Calculated properties

Formula & Symmetry & Method & Remark & Alloy formation enthalpy from the P-43m parent compounds BeCd$_{3}$S$_{4}$ and BeZn$_{3}$S$_{4}$ [meV/atom] \\
\hline
BeZnCd$_{2}$S$_{4}$ & P-42m, tetragonal & DFT-r2SCAN & doubtful: the cell and its end members may not have kept one structure & 15.33 \\